First-principles data

At the r2SCAN+rVV10 level, Li2HgBr4 (space group I-4, No. 82) shows a volume of 28 A^3/atom.
According to r2SCAN+rVV10, CsLi2Ca2Br7 (space group I4/mmm, No. 139) has a volume of 30 A^3/atom.
According to DFT (r2SCAN), HfRuIr6 (space group P4/mmm) has a volume of 15 A^3/atom.
According to r2SCAN+rVV10, In6GeBr8 (space group R-3) has a volume of 34 A^3/atom.
At the r2SCAN+rVV10 level, PtSc7Br12 (space group R-3, No. 148) shows a volume of 27 A^3/atom.
According to DFT (r2SCAN), Li6RuH8 (space group Fm-3m) has a volume of 8 A^3/atom.
According to DFT (r2SCAN), MgHfZrIn (space group P4/nmm) has a volume of 22 A^3/atom.
According to DFT (r2SCAN), Nb5In2Ga (space group I4/mcm, No. 140) has a volume of 18 A^3/atom.
According to r2SCAN+rVV10, NdPaSe4 (space group C2/m) has a volume of 31 A^3/atom.
According to DFT (r2SCAN), La2RuPt3Al4 (space group P-4m2, No. 115) has a volume of 19 A^3/atom.
At the DFT (r2SCAN) level, Cr4GaAl (space group P4/mmm) shows a volume of 13 A^3/atom.
At the r2SCAN+U level, Tl2PbNpI8 (space group P2/m, No. 10) shows a volume of 48 A^3/atom.